Simulation summary

Q: What does optPBE-vdW give for LaAlSi2 in P-3m1?
A: The ΔE_f is -0.52 eV per atom.

Task: estimate the PET-OMAD-S (machine-learned potential) result for rhombohedral In3Ga5Sb8 in R3m, No. 160.
Answer: ΔE_f -0.09 eV per atom

Task: estimate the SevenNet-0 (machine-learned potential) result for tetragonal Rb2CdF2Cl2 in I4/mmm, No. 139.
Answer: ΔE_f -2.12 eV per atom

Task: estimate the optB86b-vdW result for orthorhombic TaNb3V4Al4 in Pmm2, No. 25 (remark: doubtful: it includes the strain energy of another functional's geometry).
Answer: ΔE_f -0.19 eV per atom

Q: What does MACE-MPA-0 (machine-learned potential) give for tetragonal YCuZnAl2 in I4mm, No. 107?
A: The ΔE_f is -0.44 eV per atom.

Q: What does PET-MAD-S 1.6 (machine-learned potential) give for hexagonal Zr4AlSiN2 in P-6m2, No. 187?
A: The ΔE_f is -1.24 eV per atom.

Task: estimate the hybrid DFT (HSE06) result for trigonal LaHfNi2Ge2 in P-3m1, No. 164.
Answer: ΔE_f -0.84 eV per atom

Task: estimate the DFT (PBEsol) result for MoPdNi4 in F-43m.
Answer: ΔE_f -0.09 eV per atom

Q: What does r²SCAN+D3(BJ)-ATM give for LiIn2NbO6 in R3 (remark: doubtful: it includes the strain energy of another functional's geometry)?
A: The ΔE_f is -2.26 eV per atom.

Task: estimate the DFT (LDA) result for rhombohedral Ti3Bi2 in R-3m, No. 166.
Answer: ΔE_f -0.25 eV per atom

Q: What does DFT (r2SCAN) give for NiSiO3 in R-3?
A: The ΔE_f is -2.18 eV per atom.

Task: estimate the DFT (PBEsol) result for BaSrBiSbO6 in Cm.
Answer: ΔE_f -2.10 eV per atom

Q: What does PET-OMAD-S (machine-learned potential) give for hexagonal SrCd2Al3 in P6/mmm, No. 191?
A: The ΔE_f is -0.15 eV per atom.

Task: estimate the r²SCAN+rVV10 result for W2MoS6 in Cm.
Answer: ΔE_f -1.02 eV per atom

Task: estimate the DFT (PBEsol) result for rhombohedral K3Ag3BiP in R3m, No. 160.
Answer: ΔE_f -0.26 eV per atom

Task: estimate the DFT (LDA) result for rhombohedral In4Al4NAs7 in R3m, No. 160 (remark: doubtful: it includes the strain energy of another functional's geometry).
Answer: ΔE_f -0.29 eV per atom

Task: estimate the r²SCAN+rVV10 result for A15 Mo3Ge in Pm-3n (remark: doubtful: it includes the strain energy of another functional's geometry).
Answer: ΔE_f -0.18 eV per atom
In the lab, Mo3Ge (Pm-3n) shows a formation enthalpy of -0.0544 eV/atom.

Q: What does HSE06+D3(BJ) give for monoclinic Sb2SeS3 in Cm, No. 8?
A: The ΔE_f is -0.31 eV per atom.

Task: estimate the PET-MAD-S 1.6 (machine-learned potential) result for monoclinic CuAlGaS3Br in Cm, No. 8.
Answer: ΔE_f -0.97 eV per atom

Task: estimate the r²SCAN+D3(BJ) result for NaPS2 in Cc (remark: doubtful: it includes the strain energy of another functional's geometry).
Answer: ΔE_f -0.79 eV per atom

Q: What does r²SCAN+SOC give for orthorhombic InGa2NAs2 in Imm2, No. 44?
A: The ΔE_f is -0.20 eV per atom.

Task: estimate the hybrid DFT (HSE06) result for orthorhombic CdPb4S2Se3 in Imm2, No. 44.
Answer: ΔE_f -0.44 eV per atom

Task: estimate the DFT (r2SCAN) result for NaTlTe2 in R-3m.
Answer: ΔE_f -0.45 eV per atom

Q: What does SOGGA give for tetragonal ZrTiCl5F in I4mm, No. 107 (remark: not the ground state; doubtful: it includes the strain energy of another functional's geometry)?
A: The ΔE_f is -1.85 eV per atom.

Q: What does SCAN+rVV10 give for cubic CaPdAg4 in F-43m, No. 216?
A: The ΔE_f is -0.19 eV per atom.

Q: What does r²SCAN+D4 give for hexagonal KInO2 in P6_3/mmc, No. 194?
A: The ΔE_f is -1.85 eV per atom.

Q: What does DFT (r2SCAN) give for trigonal NbWTiO9 in P3m1, No. 156?
A: The ΔE_f is -2.11 eV per atom.

Task: estimate the r²SCAN-L result for cubic Ca8CoPt in Fm-3m, No. 225.
Answer: ΔE_f -0.15 eV per atom

Q: What does hybrid DFT (HSE06) give for tetragonal Ca4AsPO in I4mm, No. 107 (remark: doubtful: it includes the strain energy of another functional's geometry)?
A: The ΔE_f is -1.80 eV per atom.

Task: estimate the DFT (PBEsol) result for monoclinic RbNaO6 in C2/m, No. 12.
Answer: ΔE_f -0.60 eV per atom

Q: What does DFT (r2SCAN) give for orthorhombic Sn2GeSiO8 in Cmmm, No. 65?
A: The ΔE_f is -2.05 eV per atom.

Q: What does DFT (PBEsol) give for CdZn5O6 in P31m?
A: The ΔE_f is -1.39 eV per atom.